alpha-alumina (R3̄c, no. 167), Tc_Al center, global-minimum configuration found for each charge state by HSE (remark: the supercell may bias an open shell's anisotropy; not checked against measurements) => linear strain dependence of the formation energy under in-plane biaxial tension on (001), defect charge +1, Fermi level pinned at the valence band edge -95 meV/%, formation energy strain slope, uniaxial tension ∥ [100], q = +1, EF − E_VBM = 0 -33 meV/%